Computed values

CH₃N(CH₃)CH₂CH₂NCH₂* → CH₃N(CH₃)CH₂CH₂NCH* + H* on the Al-terminated Ni₂Al₃(101̄1) surface
functional: harmonic transition-state theory on r²SCAN+rVV10//rev-vdW-DF2
remark: the same calculation in rev-vdW-DF2 missed its lab check on barriers
log₁₀ of the forward rate constant kf (s⁻¹) at 200 °C: 6.2
log₁₀ of the forward rate constant kf (s⁻¹) at 300 °C: 7.4
log₁₀ of the forward rate constant kf (s⁻¹) at 400 °C: 8.3
log10 of the site-normalized backward rate constant in s⁻¹ at unit coverages, 300 °C: 3.4
log10 of the reactive sticking coefficient at 300 °C: 0.0

Al substituting for Ni at the (111) twin boundary in MnP-type NiSi, one solute atom per 1.14 nm²
functional: r²SCAN
remark: not checked against measurements; the cut leaves faces that lie above the crystal's plain ones
Rice-Wang ΔW_sep per solute, most favorable free-surface site on either side of the fracture (< 0 embrittling): -1.05 eV
change in ideal work of separation per area, solute in its most stable free-surface site on either side: -0.15 J/m²
energy to transfer the solute from a substitutional site in bulk NiSi to its most stable site on either fracture surface: -2.38 eV

Si(100)(2×1) with two H atoms per dimer (one on each Si), etch step (*Si)2(*SiH)SiBr + Br2(g) → (*Si)2SiBr2 + *SiHBr (Br2 breaking the Si-Si dimer bond), simulation cell of 1.18 nm²
functional: rev-vdW-DF2//r²SCAN+rVV10
remark: not checked against measurements; the molecule's second half may instead land elsewhere or escape
E(product) − E(separated reactants): -2.23 eV

zinc-blende boron arsenide, Co interstitial (Coᵢ), lowest-energy state along the hop path
functional: PBEsol
remark: not checked against measurements
diagonal component of the isotropic elastic dipole tensor, P11 = P22 = P33 (charge state 0, positive for lattice expansion): 6.4 eV

β-Si₃N₄(0001) (NH₂: 6.0 nm⁻², NH: 6.0 nm⁻²), band of the Si-N stretch of NH2 bonded to Hf and Si (one mode per cell) at the reacting site before the step N-Hf(NH2)(NMe2)2* + NH3 → N-Hf(NH2)2(NMe2)* + HNMe2 (earlier: Hf(NMe2)4 binds at N-H and loses NMe2 as HNMe2, then NH3 replaces the grafted group's NMe2 with NH2, releasing HNMe2), in-plane cell area of 1.5 nm²
functional: PBEsol
remark: not checked against measurements; rough, from few k-points
IR intensity per cell summed over both in-plane directions: 7.0 km/mol

In-Ga-Zn oxide (amorphous, 1:4:1 metal atomic ratio), O atom (bonded to 3 Ga at 1.80 to 2.18 Å), melt-quench model no. 7, without defects
functional: HSE06 on r²SCAN geometries
remark: such values missed their lab check; a learned potential made the glass
oxygen-17 quadrupolar coupling C_Q: 5.53 MHz

the gas-phase ligand exchange Ni(acac)2 + SiCl4 → Ni(acac)Cl + SiCl3OC(CH3)(CHC(CH3)(O)), acac: acetylacetonate
functional: ωB97M-V//ωB97X-D3(BJ)
κ_Eck at 100 °C for the highest-lying TS: 1
κ_Eck at 200 °C for the highest-lying TS: 1
κ_Eck at 300 °C for the highest-lying TS: 1
κ_Eck at 400 °C for the highest-lying TS: 1

rhombohedral BaTiO3 (R3m), Nb on Ti's site, in the growth that favours it most, with chemical potentials relative to the elements of 0 eV for Nb and -1.25 eV for Ti
functional: r²SCAN with HSE06 band edges + a polaron self-interaction correction
remark: not checked against measurements
energy of formation for net charge 0 with the electron chemical potential at the VBM: 0.23 eV